DFT results

According to r2SCAN+rVV10 on rescaled r2SCAN geometries, interstitial O in RhSi (Pnma) (most stable site, O taken from H2O with release of H2) (remark: not checked against measurements) has a solution energy without ZPE correction of 2.67 eV and a dissolution energy with r2SCAN zero-point correction of 2.46 eV. According to PBEsol, the band of the bend of NH bonded to two Si (the lower in wavenumber of 2 such; one mode per cell) at the reacting site before the step N-H* + SiMe2(NMe2)2 → N-SiMe2(NMe2)* + HNMe2 on β-Si3N4(0001) with 6.0 NH2 and 6.0 NH per nm² (1.5 nm² cell) (remark: such values missed their lab check in r2SCAN+rVV10; less sure, as it couples to atoms that were held) has a vibrational frequency in the harmonic approximation of 838 1/cm. According to ωB97X-D3(BJ), the gas-phase reaction Si(CH3)3(N(CH3)2) + cyclo[NHSiH2NHSiH2] → Si(CH3)3(cyclo[NSiH2NHSiH2]) + HN(CH3)2 (second reactant: a molecular model of a silazane ring of two Si; surface modeled: silicon nitride) (remark: a structure keeps a stray imaginary mode) has an activation entropy at 298 K and 1 bar relative to the separated reactants on the singlet surface of -191.0 J/(mol K) and a ΔZPE‡ (singlet, relative to separated reactants) of 6.9 kJ/mol. At the r2SCAN+rVV10 level, 4H-SiC(0001), with one H on each top Si atom, after adsorbing 4.1 HF per nm² (0.98 nm² supercell) (remark: a rebuilt layer, which a real surface needn't reach; on the hexagonally stacked one of this polytype's two terraces; this method missed its lab check on level shifts) shows a VBM of the upper half of the slab vs. vacuum of -6.76 eV and a conduction band edge of the slab's upper half on the absolute (vacuum) scale of -3.75 eV. According to r2SCAN, an In atom (with a share of the trapped electrons; neighbours O at 2.09, 2.15, 2.34 and 2.37 Å; nearest metal Zn at 3.14 Å; 1.75 Å from the defect) at an O vacancy (charge 0; the missing O was bonded to 2 In and 1 Zn; nearest metals In at 1.7 Å, In at 1.9 Å, Zn at 2.1 Å, In at 3.4 Å and In at 3.5 Å) in amorphous oxide with a metal composition of In:Ga:Zn = 10:1:1 (remark: such values missed their lab check, which had only other elements; a learned potential made the glass; it may ionize in a larger cell) has a QCC C_Q for In-115 of 209 MHz and an asymmetry parameter of the nuclear quadrupole interaction of 0.52. According to r2SCAN, interstitial O in TaN (P-62m, #189) (most favorable position, O surrounded by 4 Ta and 6 N atoms) has a nearest O–Ta separation of 2.03 Å, a nearest O–N separation of 2.38 Å and a distance from O to the nearest ideal Ta lattice site of 1.96 Å. According to r2SCAN+rVV10, 5-atom Cu cluster on H-passivated Si(110) with one H per surface Si atom (lowest-energy structure found, unreacted with the surface) (remark: this method missed its lab check; a larger cell may hold a lower, longer shape; rests on an intact structure that is metastable against reacting with the surface) has an Eb/n relative to isolated adatoms (positive = attractive) of 0.59 eV, a ΔE for detaching one adatom to infinite separation on the surface of 0.24 eV, a ΔE per atom relative to bulk metal of 1.75 eV, a binding energy per atom relative to free atoms (positive = bound) of 2.38 eV and an E_3 + E_2 − EN (adsorbed clusters, N the total number of atoms) of 1.29 eV. According to r2SCAN+rVV10, the band of the bend of GeH bonded to Ge and two Si (2 modes per cell) at the reacting site after the step Si-H* + HfCl4 → Si-HfCl3* + HCl on Si0.5Ge0.5(100)-(2×1), with one H on each dimer atom (1.2 nm² cell) (remark: not checked against measurements; this method's intensities are noisy on Si and Ge, and weak ones by twofold or more; one random arrangement of the alloy; the product may have lower forms) has a per-cell infrared absorption intensity for light polarized normal to the surface of 0.5 km/mol. At the LAK on r2SCAN geometries level, a Ga atom (bonded to 4 O; 2.35 Å from the defect) at interstitial H (charge +1; as a hydroxyl; nearest metals Ga at 2.3 Å, In at 2.4 Å, Ga at 2.5 Å, Ga at 2.8 Å and In at 3.0 Å) in amorphous oxide with a metal composition of In:Ga:Zn = 2:1:1 (remark: such values missed their lab check; a learned potential made the glass) shows a C_Q (e²qQ/h) of ⁷¹Ga of -15.1 MHz. According to r2SCAN+rVV10, a freestanding (001)-oriented ZrO2 thin film 6 cation layers thick, cut from the ferroelectric orthorhombic Pca2_1 phase (polar axis: c, cell area: 27 Å², adsorbed H2O: 1 per face, H⁺ moved from positive to negative face: 1) (remark: not checked against measurements) has a cation interlayer relaxation Δd_1,2 vs. bulk (counted from the P+ surface) of -3.9 %, a cation interlayer relaxation Δd_2,3 vs. bulk (counted from the P+ surface) of -0.6 %, a cation interlayer relaxation Δd_3,4 vs. bulk (counted from the P+ surface) of -0.5 %, a cation interlayer relaxation Δd_4,5 vs. bulk (counted from the P+ surface) of 0.1 % and a cation interlayer relaxation Δd_5,6 vs. bulk (counted from the P+ surface) of -0.8 %. According to r2SCAN ΔSCF on r2SCAN+rVV10 geometries, a C atom (bonded to 3 H and C; one of 2 alike) of intact adsorbed acetone on amorphous HfO2 with 6.7 OH per nm² (coverage 0.84 per nm²) (remark: not checked against measurements; one small patch, and a learned potential made the glass; a bond of the surface opens) has a core-level C 1s binding-energy shift (relative to C bonded to 3 H and C in gaseous acetone) of -1.90 eV, an initial-state part of the C 1s shift (relative to C bonded to 3 H and C in gaseous acetone) of -0.56 eV and a final-state (screening) part of the C 1s shift (relative to C bonded to 3 H and C in gaseous acetone) of -1.34 eV. At the HSE06 on r2SCAN geometries level, a Zn atom (bonded to 5 O at 1.97 to 2.20 Å) (the lower in coupling of 2 such) in amorphous InGaZnO4 (defect-free, quenched sample 7) (remark: such values missed their lab check; a learned potential made the glass) shows a C_Q(⁶⁷Zn) of 11.4 MHz. At the HSE06 on r2SCAN geometries level, an O atom (bonded to 3 In at 2.10 to 2.16 Å) in In2O3 (amorphous) (defect-free quenched configuration #3) (remark: such values missed their lab check; a learned potential made the glass) shows a ¹⁷O quadrupole coupling C_Q (eQV_zz/h) of 4.19 MHz. At the r2SCAN+rVV10 level, the etch step (*Ge)3GeCl + H(g) → (*Ge)2GeHCl + *Ge• (H• breaking the Ge-Ge back bond) on Ge(111) terminated with one Cl per outermost Ge atom (1.25 nm² supercell) (remark: the saddle may be that of another motion) shows a difference in zero-point energy between the transition state and the adsorbed state (TS minus adsorbed) of 0.02 eV and a ZPE correction to ETS (referenced to separated reactants) of 0.05 eV. At the optB88-vdW//rev-vdW-DF2 level, SiIN(CH3)2 on the Si-terminated (111) surface of C54-phase TiSi2 (remark: the same calculation in rev-vdW-DF2 missed its lab check) shows a formation energy relative to CH4(g), NH3(g), SiH4(g), HI(g) and H2(g) of -0.28 eV. At the PBEsol on rescaled r2SCAN geometries level, a free-standing 0.8 nm diameter [2-1-10] nanowire of Ru (P63/mmc) (10 atoms per repeat, 300 K, current along the wire) (remark: not checked against measurements; functionals differ widely on its moments) shows a ballistic conductance at E − EF = -0.2 eV of 8.19 G₀, a ballistic conductance at E − EF = -0.1 eV of 8.56 G₀, a ballistic conductance at E − EF = +0.1 eV of 11.4 G₀ and a ballistic conductance at E − EF = +0.2 eV of 9.97 G₀. At the r2SCAN level, a Zn atom (bonded to 4 O; 3.57 Å from the defect) at interstitial H (charge -1; as H on metal; nearest metals Zn at 1.6 Å, In at 2.1 Å, In at 2.9 Å, In at 3.0 Å and In at 3.1 Å) in amorphous oxide with a metal composition of In:Ga:Zn = 4:2:3 (remark: not checked against measurements; a learned potential made the glass; usually not the lowest form at this charge; without the cell's charged background, about 0.2 eV higher per unit of positive charge; with the core hole its sign may differ) shows an initial-state Zn 1s binding energy relative to the average for zinc in the defect-free film of 0.11 eV and a ΔEB(Zn 1s, initial state) with respect to the same site in the defect-free cell of -0.18 eV. According to harmonic transition-state theory on RPBE//rev-vdW-DF2, the conversion of surface-bound Zn(C2H5) and IrCl3 into surface-bound Zn(C2H5)Cl and IrCl2 on Ir(111) (remark: a bond is so stretched that an adsorbate may be little more than its pieces) has a 300 °C reverse rate constant per site at unit coverages, log10(k/s⁻¹) of 2.0. According to B2GP-PLYP-D3(BJ)//ωB97X-D3(BJ), the gas-phase ion-pair formation e⁻ + GaCl3(py) → GaCl2(py)⁺ + Cl⁻ + e⁻ (py: pyridine) (remark: not checked against measurements) has a reaction threshold energy from thermochemistry at 0 K of 6.98 eV. At the r2SCAN on r2SCAN+rVV10 geometries level, an O atom (in MoO2; bonded to Mo, and to 3 Mo of the surface) of the adsorbed product of the step MoO2Cl* → MoO2* + Cl* (earlier: MoO2Cl2 dissociates at its bond to Cl) on clean Mo(110) (areal coverage of 0.89 per square nanometer) (remark: the product may have lower forms) shows a Bader charge on O in the ground state of -1.16 e, a Bader charge of O with the core hole (hole charge included) of -0.79 e and a ΔN_Bader of the adsorbate (core-hole state minus ground state, overestimates charge transfer) of 0.74. According to HSE06, near-interfacial V_O in an amorphous Al2O3/SiO2 bilayer, both layers amorphous (at a depth of 0.5 Å in amorphous Al2O3 from interface 2, 3-fold coordinated by Al) (remark: one site in one model; this method missed its lab check) has an isotropic hyperfine coupling constant A_iso of the 27Al nucleus with the most spin density, charge state +1 of 952.0 MHz. At the transition-state theory on HSE06-D3(BJ)//r2SCAN+rVV10 level, the reaction O-H* + RuO4 → O-RuO3(OH)* at a full inhibitor layer of butyl(dimethylamino)dimethylsilane (bound by SiMe2(nBu)(NMe2) + H* → SiC6H15* + C2H7N; 2.1 per nm²), less one molecule per cell, on a-SiO2 with a surface OH coverage of 4.1 per nm² (1.45 nm² supercell, gas pressure 10 Pa) (remark: not checked against measurements; its electronic state is in doubt; one patch of a glass that a learned potential made; the product can fall back, so it assumes a further step that takes 1 s; the slab has a lower form; with estimated vibrations) shows a log10(r_net / s⁻¹) per site at 150 °C, competing reactions neglected of -24.5, a log10(r_net / s⁻¹) per site at 250 °C, competing reactions neglected of -22.2 and a log10(r_net / s⁻¹) per site at 350 °C, competing reactions neglected of -20.5. According to r2SCAN+rVV10, the reaction Ge-O + H2 → Ge-H + H-O of one molecule with one Ge-O bond in amorphous phase of GeO2 (local environment of one typical 1.76 Å bond before the molecule approaches: 4 O around the attacked Ge, 2 Ge around the departing O, with a 126° bond angle at the latter) (remark: a learned potential made the glass) has an atoms-in-molecules (AIM) charge on the Ge undergoing attack of 2.48 e and a leaving O Bader charge of -1.26 e. According to r2SCAN, an O atom (bonded to 1 In, 1 Ga and 1 Zn; 3.08 Å from the defect) at an O vacancy holding one H (charge +1; as H on metal; the missing O was bonded to 1 In, 1 Ga and 2 Zn; nearest metals Ga at 1.9 Å, Zn at 2.0 Å, Zn at 2.4 Å, In at 2.8 Å and Zn at 3.6 Å) in amorphous In-Ga-Zn oxide (In:Ga:Zn = 1:3:6) (remark: not checked against measurements; a learned potential made the glass; without the cell's charged background, about 0.2 eV higher per unit of positive charge; with the core hole its sign may differ) has an initial-state O 1s binding energy relative to the average for oxygen in the defect-free film of 0.10 eV and a ΔEB(O 1s, initial state) with respect to the same site in the defect-free cell of 0.11 eV.